Task: estimate the DFT-r2SCAN result for AcLaLi2F8 (I-4, No. 82).
Answer: number of electrons in occupied 5f states per Ac atom 0.4, normalized first moment of the occupied Ac 5f projected density of states about the VBM -1.13 eV, number of electrons in occupied 2p states per F atom 5.6 and normalized first moment of the occupied F 2p projected density of states about the VBM -0.99 eV

Q: What does DFT-r2SCAN give for In2Rh2Mg7 (Immm, No. 71)?
A: The number of electrons in occupied 4d states per Rh atom is 8.9, the EF-referenced center of mass of the occupied Rh 4d partial DOS is -2.25 eV, the number of electrons in occupied 5s states per In atom is 1.5, the EF-referenced center of mass of the occupied In 5s partial DOS is -5.78 eV, the number of electrons in occupied 5p states per In atom is 3.1 and the EF-referenced center of mass of the occupied In 5p partial DOS is -2.55 eV.

Q: What does DFT-r2SCAN give for InNi2SeS2 (Cc, No. 9)?
A: The number of electrons in occupied 3d states per Ni atom is 8.6, the normalized first moment of the occupied Ni 3d projected density of states about the VBM is -2.30 eV, the number of electrons in occupied 5s states per In atom is 1.0, the normalized first moment of the occupied In 5s projected density of states about the VBM is -6.98 eV, the number of electrons in occupied 5p states per In atom is 1.6 and the number of electrons in occupied 4p states per Se atom is 4.6.

Q: What does DFT-r2SCAN give for Al2Pt2Ce (P4/nmm, No. 129)?
A: The number of electrons in occupied 5d states per Ce atom is 2.1, the EF-referenced center of mass of the occupied Ce 5d partial DOS is -2.61 eV, the number of electrons in occupied 4f states per Ce atom is 1.1, the EF-referenced center of mass of the occupied Ce 4f partial DOS is -0.36 eV, the number of electrons in occupied 5d states per Pt atom is 9.0 and the EF-referenced center of mass of the occupied Pt 5d partial DOS is -3.86 eV.

Q: What does DFT-r2SCAN give for AuPtCa3 (P21/c, No. 14)?
A: The number of electrons in occupied 5d states per Pt atom is 9.5, the EF-referenced center of mass of the occupied Pt 5d partial DOS is -3.01 eV, the number of electrons in occupied 5d states per Au atom is 9.9 and the EF-referenced center of mass of the occupied Au 5d partial DOS is -4.80 eV.

Task: estimate the r2SCAN+rVV10 result for La2GeS (R-3m, No. 166).
Answer: number of electrons in occupied 5d states per La atom 2.0, number of electrons in occupied 4f states per La atom 0.1, EF-referenced center of mass of the occupied La 4f partial DOS -1.48 eV, number of electrons in occupied 4s states per Ge atom 1.4, EF-referenced center of mass of the occupied Ge 4s partial DOS -7.14 eV and number of electrons in occupied 4p states per Ge atom 3.1

Task: estimate the r2SCAN+U result for Ca3Fe2Ga2O10 (Pc).
Answer: number of electrons in occupied 2p states per O atom 5.1 and normalized first moment of the occupied O 2p projected density of states about the VBM -2.27 eV

Task: estimate the DFT-r2SCAN result for Co3Ni3S8 (R-3m, No. 166).
Answer: number of electrons in occupied 3d states per Ni atom 8.5, EF-referenced center of mass of the occupied Ni 3d partial DOS -2.74 eV, number of electrons in occupied 3d states per Co atom 7.6, EF-referenced center of mass of the occupied Co 3d partial DOS -2.36 eV, number of electrons in occupied 3p states per S atom 4.6 and EF-referenced center of mass of the occupied S 3p partial DOS -4.13 eV

Task: estimate the DFT-r2SCAN result for SnFe3Ta2 (P63/mmc, No. 194).
Answer: number of electrons in occupied 5p states per Sn atom 3.2 and EF-referenced center of mass of the occupied Sn 5p partial DOS -4.14 eV

Task: estimate the DFT-r2SCAN result for PtMnTi2Sb2 (R3m, No. 160).
Answer: number of electrons in occupied 3d states per Ti atom 2.9, EF-referenced center of mass of the occupied Ti 3d partial DOS -1.75 eV, number of electrons in occupied 3d states per Mn atom 6.0, EF-referenced center of mass of the occupied Mn 3d partial DOS -1.96 eV, number of electrons in occupied 5d states per Pt atom 9.0 and EF-referenced center of mass of the occupied Pt 5d partial DOS -4.49 eV

Q: What does DFT-r2SCAN give for V8Al3 (C2/m)?
A: The number of electrons in occupied 3d states per V atom is 4.0, the EF-referenced center of mass of the occupied V 3d partial DOS is -1.49 eV, the number of electrons in occupied 3p states per Al atom is 2.5 and the EF-referenced center of mass of the occupied Al 3p partial DOS is -3.32 eV.

Q: What does DFT-r2SCAN give for Ag2Zn3Al3 (C2/m)?
A: The number of electrons in occupied 4d states per Ag atom is 9.8, the EF-referenced center of mass of the occupied Ag 4d partial DOS is -6.05 eV, the number of electrons in occupied 3d states per Zn atom is 10, the EF-referenced center of mass of the occupied Zn 3d partial DOS is -8.11 eV, the number of electrons in occupied 3p states per Al atom is 2.8 and the EF-referenced center of mass of the occupied Al 3p partial DOS is -4.24 eV.

Q: What does DFT-r2SCAN give for Sc5As4S (Immm)?
A: The number of electrons in occupied 3p states per S atom is 4.8 and the EF-referenced center of mass of the occupied S 3p partial DOS is -5.03 eV.

Task: estimate the DFT-r2SCAN result for AlTlK2F6 (R-3, No. 148).
Answer: number of electrons in occupied 3p states per K atom 6.0, normalized first moment of the occupied K 3p projected density of states about the VBM -10.84 eV, number of electrons in occupied 6s states per Tl atom 1.8, normalized first moment of the occupied Tl 6s projected density of states about the VBM -1.68 eV, number of electrons in occupied 6p states per Tl atom 0.4 and normalized first moment of the occupied Tl 6p projected density of states about the VBM -3.00 eV

Task: estimate the DFT-r2SCAN result for terbium gallium garnet (Ga5Tb3O12).
Answer: number of electrons in occupied 5d states per Tb atom 1.1, normalized first moment of the occupied Tb 5d projected density of states about the VBM -2.34 eV, number of electrons in occupied 4s states per Ga atom 0.5, normalized first moment of the occupied Ga 4s projected density of states about the VBM -5.14 eV, number of electrons in occupied 4p states per Ga atom 0.8 and normalized first moment of the occupied Ga 4p projected density of states about the VBM -2.97 eV

Task: estimate the DFT-r2SCAN result for BiPt2Pd8 (C2/m, No. 12).
Answer: number of electrons in occupied 6p states per Bi atom 2.9 and EF-referenced center of mass of the occupied Bi 6p partial DOS -4.59 eV